Calculated properties

When Ca3 Co1 O6 Zn1 (space group C2/c, No. 15) is calculated with r2SCAN+U (remark: without LO-TO splitting), the highest zone-center phonon is 642 cm-1.

When Cl6 Fr2 Tc1 (space group Fm-3m, No. 225) is calculated with r2SCAN+rVV10 (remark: without LO-TO splitting), the highest zone-center phonon is 324 cm-1.